r²SCAN+rVV10 predicts that Ge3Se2Br2 (space group Cm) has an energy of formation of -0.32 eV per atom.